First-principles data

Within r2SCAN+rVV10, the band of the O-H stretch of hydrogen-bonded OH bonded to Si (the higher in wavenumber of 2 such; one mode per cell) at the reacting site before the step O-Ru(C5H5)(CO)2* + H2O → O-Ru(OH)(CO)2* + CpH (earlier: RuCpEt(CO)2 binds at O-H and loses Et as C2H6) on α-cristobalite SiO2(101) with 4.9 single silanols per nm² (1.6 nm² cell) (remark: such values missed their lab check in r2SCAN+rVV10) is found to have a harmonic frequency ω of 3625 cm^-1 and a harmonic wavenumber after deuteration (H → D) of 2641 cm^-1.